| formula | system | functional | minimum interatomic distance between Cl of the adsorbed molecule and W of the substrate surface [Å] | closest Al···C contact, Al of the molecule to C of an inhibitor [Å] | precursor Al height above the top non-hydrogen atom of the undisturbed layer [Å] | Bader net charge of the adsorbate [e] |
|---|---|---|---|---|---|---|
| bare tungsten(110) | AlCl3 adsorbed on a full inhibitor layer of (dimethylamino)trimethylsilane (bound by SiMe3(NMe2) → SiC5H14N* + ½ H2; 2.0 per nm²), 1.48 nm² supercell | r2SCAN+rVV10 | 2.57 | 1.95 | -0.8 | -0.06 |